First-principles data

At the B3LYP-D4/C-PCM level, the first transition state in the aqueous cleavage of the Ge-Ge bond of Ge(OH)3-GeH3 (a cluster model of germanium) by water (3 further explicit waters, in pure water, associative path; at this point: Ge-O forms and 2 H transfers) shows a Ge–Ge_LG distance (LG: leaving group) of 2.446 angstrom, an unsigned wavenumber of the imaginary mode of 724 cm⁻¹, an interatomic distance r(Ge-O) for the developing bond of 1.980 angstrom and an angle between the forming bond and the leaving-group bond of 91 °. According to r²SCAN+rVV10, the reaction N-H* + HfCl4 → N-HfCl3* + HCl at a full inhibitor layer of dichlorodimethylsilane (bound by SiMe2Cl2 + H* → SiC2H6Cl* + HCl; 2.6 per nm²) on NH₂/NH-terminated amorphous Si₃N₄ (4.3 NH₂/nm², 4.3 NH/nm²) (1.16 nm² periodic slab model) (remark: not checked against measurements; its edge-sharing tetrahedra may be unusually reactive; one patch of a glass that a learned potential made; the slab has a lower form) has an energy of the transition state with respect to the separated reactants of 0.69 eV, a barrier height measured from the adsorbed state of 1.37 eV, a transition-state energy difference between the inhibited and uninhibited surfaces (inhibited − uninhibited, each at its best site) of 1.98 eV, an energy change of reaction from isolated reactants to adsorbed products of -0.11 eV and a reaction energy to the fully separated products, referenced to the separated reactants of 0.23 eV. According to HSE06 on r²SCAN geometries, an O atom (bonded to 2 In and 2 Zn at 1.91 to 2.25 Å) in amorphous In-Ga-Zn-O (In:Ga:Zn = 5:1:3) (melt-quench model no. 4, without defects) (remark: such values missed their lab check; a learned potential made the glass) has a C_Q (e²qQ/h) of ¹⁷O of -2.54 MHz. At the r²SCAN level, H_i near the HfO₂/SiO₂/Si₀.₇₅Ge₀.₂₅(001) interface (Si₀.₇₅Ge₀.₂₅ strained to Si) (6.6 Å from interface 4 on the Si₀.₇₅Ge₀.₂₅ side, bottom Si₀.₇₅Ge₀.₂₅(001) surface in contact with SiO₂, bound to 2 Si in the +1 charge state and 1 Si in the -1 state) (remark: one site in one model; the same calculation in HSE06 missed its lab check) shows an effective correlation energy U (negative for negative-U behavior), charge state 0 of -0.13 eV.